compound & symmetry & system & functional & result \\
\hline
MnScGaS4 & Pnma & gap: HSE06, wavelength: 589, thickness: 500 & r2SCAN with independent particles and HSE06's gap, at long wavelengths & long-wavelength refractive index (IPA) 2.47; independent-particle birefringence Δn in the long-wavelength limit 0.086 \\
Rb2TiAs2 & Ibam & gap: own, wavelength: 589, thickness: 500 & r2SCAN with independent particles and r2SCAN+rVV10's gap, at long wavelengths & long-wavelength refractive index (IPA) 3.00; independent-particle birefringence Δn in the long-wavelength limit 1.519 \\
Lu2HgS4 & Fd-3m & gap: HSE06, wavelength: 589, thickness: 500 & r2SCAN with independent particles and HSE06's gap, at long wavelengths & long-wavelength refractive index (IPA) 2.54; independent-particle birefringence Δn in the long-wavelength limit 0.000 \\
VCoO$_{4}$ & Cc, no. 9 & - & r2SCAN+U with independent particles and r2SCAN+U's gap, at long wavelengths & long-wavelength refractive index (IPA) 3.10 \\